Formula  System  Method  Remark  C_Q(⁶⁷Zn) [MHz]
low-density amorphous structure of InGaZnO$_{4}$ at 4.75 grams per cubic centimetre  Zn atom (bonded to 3 O; 3.60 Å from the defect) at an O vacancy holding one H (charge -1; as H on metal; the missing O was bonded to 2 In and 1 Zn; nearest metals In at 1.4 Å, In at 2.4 Å, Zn at 2.6 Å, Ga at 3.1 Å and In at 3.7 Å)  HSE06 on r2SCAN geometries  such values missed their lab check; a learned potential made the glass; metals trap two of the electrons, and in HSE06 such forms are almost never as stable as charge +1  48.0